DFT results

MACE-MPA-0 (machine-learned potential) predicts that a neutral Al-on-Ge antisite (site 1 of 2) in Al2Ge2O7 in P21/m (44-atom cell, from the pure elements) has a formation energy of -3.3 eV.